Computed values

formula & space group & theory & bulk modulus B [GPa] \\
\hline
BaSr2MgGe2O8 & No. 164 & r2SCAN meta-GGA & 101 \\
YSc4AlN6 & No. 5 & DFT (PBE) & 191 \\